DFT results

SrS2 (strontium disulfide) (C2/c), neutral S monovacancy (V(S)), 24-atom simulation cell, Sr-rich chemical potentials by LDA (remark: doubtful: it includes the strain energy of another functional's geometry) => ΔEf -1.13 eV
Pt3Pd2Zn4 (P-3m1), neutral Zn vacancy (next to 3 Pd, 4 Pt and 1 Zn), 36-atom cell, from the pure elements by r2SCAN+SOC => ΔEf 1.77 eV
Cu1 Mg1 Pd2 (P4/mmm), neutral Pd-on-Mg antisite defect (Pd(Mg)), relative to the pure elements, supercell of 32 atoms by r2SCAN+SOC (remark: doubtful: it includes the strain energy of another functional's geometry) => ΔEf 1.60 eV
Ag5 Mg6 Sn1 (C2/m), neutral Ag monovacancy (V(Ag)) (site 3 of 3), relative to the pure elements, supercell of 24 atoms by HSE06 (remark: doubtful: it includes the strain energy of another functional's geometry) => ΔEf 0.60 eV
Ag1 Au4 Cu2 Sn5 (P3m1), neutral Sn monovacancy (V(Sn)) (site 4 of 5), relative to the pure elements, supercell of 36 atoms by MACE-MPA-0 (machine-learned potential) => ΔEf 1.02 eV
Ge6 Si1 Sn5 (P1), neutral Ge-on-Sn antisite defect (Ge(Sn)) (next to 1 Ge, 2 Si and 1 Sn), relative to the pure elements, supercell of 24 atoms by r2SCAN (remark: doubtful: it includes the strain energy of another functional's geometry) => ΔEf -0.02 eV
ordered GeS0.375Se0.625 (P1), neutral interstitial O atom (O(i)), relative to the pure elements, supercell of 32 atoms by r2SCAN+rVV10 => ΔEf -0.66 eV
Au3 Bi1 In1 Sb1 (P2_1/m), neutral Bi monovacancy (V(Bi)), relative to the pure elements, supercell of 24 atoms by r2SCAN (remark: doubtful: it includes the strain energy of another functional's geometry) => ΔEf 0.02 eV
In5 Rh1 Yb1 (P4/mmm), neutral interstitial C atom (C(i)), relative to the pure elements, supercell of 28 atoms by r2SCAN+SOC (remark: doubtful: it includes the strain energy of another functional's geometry) => ΔEf 2.02 eV
Cu2 Ge1 S2 Se2 Zn1 (Fmm2), neutral S monovacancy (V(S)), relative to the pure elements, supercell of 32 atoms by r2SCAN+rVV10 => ΔEf 2.71 eV
ordered GeS0.375Te0.625 (Pm), neutral Ge-on-Te antisite defect (Ge(Te)) (site 1 of 5), relative to the pure elements, supercell of 32 atoms by vdW-DF3-opt2 (remark: doubtful: it includes the strain energy of another functional's geometry) => ΔEf 1.15 eV
Ge2 S1 Se3 Y6 (P-1), neutral Y monovacancy (V(Y)) (next to 1 Ge, 2 S and 3 Se), relative to the pure elements, supercell of 36 atoms by PBEsol => ΔEf 2.63 eV
Au1 Ga1 Zr1 (P3m1), neutral Ga monovacancy (V(Ga)), relative to the pure elements, supercell of 54 atoms by HSE06 (remark: doubtful: it includes the strain energy of another functional's geometry) => ΔEf 2.88 eV
C2 Ge1 Si4 (Cm), neutral Si monovacancy (V(Si)) (site 7 of 8), relative to the pure elements, supercell of 42 atoms by PET-MAD-S 1.6 (machine-learned potential) => ΔEf 2.82 eV
Ag1 Ga12 Y3 (P4/mmm), neutral Y monovacancy (V(Y)) (site 2 of 2), relative to the pure elements, supercell of 32 atoms by PET-MAD-S 1.6 (machine-learned potential) => ΔEf 2.63 eV
MgPb2SnTe4 (P2/m), neutral Li interstitial, 32-atom cell, from the pure elements by PBEsol => ΔEf -0.26 eV
Fe1 S6 Ta2 (C2/m), neutral S monovacancy (V(S)) (site 2 of 3), relative to the pure elements, supercell of 27 atoms by MACE-MPA-0 (machine-learned potential) (remark: doubtful: it includes the strain energy of another functional's geometry) => ΔEf 1.80 eV
Al5 Ru1 Ti1 (P4/mmm), neutral Ru-on-Al antisite defect (Ru(Al)) (11-fold site), relative to the pure elements, supercell of 28 atoms by r2SCAN+rVV10 => ΔEf 0.77 eV
Hf2TiS4Se2, neutral Se-on-S antisite (next to 2 Hf and 1 Ti) in a sheet, 27-atom cell, from the pure elements by r2SCAN => ΔEf 0.40 eV
Pb8S5Se3 (P-1), neutral S vacancy (site 1 of 3), 32-atom cell, from the pure elements by r2SCAN (remark: doubtful) => ΔEf 2.50 eV
Al1 C1 Ti2 (R-3m), neutral Al monovacancy (V(Al)), relative to the pure elements, supercell of 28 atoms by r2SCAN+D3(BJ)-ATM => ΔEf 2.45 eV
Cu2 Ru3 Ta1 Ti4 (Cm), neutral Ti-on-Ru antisite defect (Ti(Ru)) (next to 3 Ta and 5 Ti), relative to the pure elements, supercell of 30 atoms by r2SCAN+SOC (remark: doubtful: it includes the strain energy of another functional's geometry) => ΔEf 1.81 eV
Au1 Ir2 Ti2 (P4/mbm), neutral Au-on-Ir antisite defect (Au(Ir)), relative to the pure elements, supercell of 30 atoms by r2SCAN => ΔEf 0.81 eV
Ag1 Bi1 La2 (P4/mmm), neutral La monovacancy (V(La)), relative to the pure elements, supercell of 32 atoms by HSE06 (remark: doubtful: it includes the strain energy of another functional's geometry) => ΔEf 1.53 eV
RbH4VO2F4 (C2/c), neutral F vacancy (site 2 of 2), 24-atom cell, from the pure elements by r2SCAN+D3(BJ) => ΔEf 5.43 eV
AgIn4AlSe8 (P-42m), neutral H interstitial, 28-atom cell, from the pure elements by PBEsol+D3 (remark: doubtful: it includes the strain energy of another functional's geometry) => ΔEf 0.64 eV
Ge1 Na2 O4 Zn1 (Pc), neutral Zn-on-Na antisite defect (Zn(Na)) (site 1 of 2), relative to the pure elements, supercell of 32 atoms by r2SCAN => ΔEf 2.45 eV
In7 P2 Sb5 (Cm), neutral Sb monovacancy (V(Sb)) (site 1 of 5), relative to the pure elements, supercell of 42 atoms by r2SCAN+D3(BJ) => ΔEf 2.29 eV
Ca1 P2 Ru2 (I4/mmm), neutral Ru monovacancy (V(Ru)), relative to the pure elements, supercell of 25 atoms by r2SCAN+rVV10 => ΔEf 1.91 eV
Ga3 Hf3 Sb3 Ti7 (P-62m), neutral Sb-on-Hf antisite defect (Sb(Hf)), relative to the pure elements, supercell of 32 atoms by HSE06 (remark: doubtful: it includes the strain energy of another functional's geometry) => ΔEf 2.71 eV
Al1 As7 In7 P1 (Pmm2), neutral As monovacancy (V(As)) (site 2 of 7), relative to the pure elements, supercell of 32 atoms by HSE06 (remark: doubtful: it includes the strain energy of another functional's geometry) => ΔEf 2.62 eV
Ag1 F6 Hg1 (P-1), neutral F monovacancy (V(F)) (site 2 of 3), relative to the pure elements, supercell of 32 atoms by HSE06 (remark: doubtful: it includes the strain energy of another functional's geometry) => ΔEf -0.06 eV